First-principles data

DFT (r2SCAN) predicts that S_O in YbRbO₂ (space group R3̄m, #166) (site fraction 1/14) has a DOS within ~0.4 eV of EF of 2.208 states/eV per atom.
HSE12s predicts that CaMg26Sc18Ru9 (space group P4/mmm) has a DOS within ~0.4 eV of EF of 0.357 states/eV per atom.
mBEEF gives WZr₂Hf₂C₅ (space group R3m, #160) a DOS within ~0.4 eV of EF of 0.202 states/eV per atom.
DFT (r2SCAN) predicts that Ta_Nb in Sn₅Nb (space group Pmma, #51) (site fraction 1/4) has a DOS within ~0.4 eV of EF of 0.428 states/eV per atom.
hybrid DFT (HSE06) gives neutral V_Ru (site 2 of 2) in Ru₂BiLaO₆ (space group R3, #146) (30-atom supercell) (remark: doubtful: the average over energy may be far from the value at the Fermi level itself, and can even change the other way) a DOS within ~0.4 eV of EF of 0.484 states/eV per atom.
GFN1-xTB (tight binding) gives NbSi₇C₈ (space group P4̄m2, #115) a DOS within ~0.4 eV of EF of 0.341 states/eV per atom.
r2SCAN+SOC predicts that AgPt₃La₂Si₄ (space group P4̄m2, #115) has a DOS within ~0.4 eV of EF of 0.407 states/eV per atom.
DFT-PBEsol predicts that Ge substituting for Sn in CaPd2Sn (space group P63/mmc) (1 in 8) has a DOS within ~0.4 eV of EF of 0.505 states/eV per atom.
N12 gives Pb substituting for Hf in HfNb5C3N3 (space group P3m1) (1 in 4) a DOS within ~0.4 eV of EF of 0.349 states/eV per atom.
DFT-PBEsol gives NbV5Fe2 (space group I4/mmm) a DOS within ~0.4 eV of EF of 0.851 states/eV per atom and an energy of mixing ΔE_mix (reference states: Nb₃Fe and V₃Fe, both in space group P4/mmm) of 57.35 meV/atom.
hybrid DFT (HSE06) predicts that neutral Hᵢ in La₄AsTe₇ (space group P4̄m2, #115) (24-atom supercell) has a DOS within ~0.4 eV of EF of 0.194 states/eV per atom.
OFR2 predicts that Cu substituting for Co in BaCo2P4 (space group I4/mmm) (1 in 8) has a DOS within ~0.4 eV of EF of 0.573 states/eV per atom.